First-principles data

Compound; Case; Method; Remark; Reaction energy at infinite separation of the adsorbed species [eV]
dissociation of adsorbed SiH3OC(CH3)(CHC(CH3)(O)) into acac* and SiH3* on Co(0001); acac: acetylacetonate; RPBE//rev-vdW-DF2; "not checked against measurements; a lower, chelated state may have been missed"; -0.91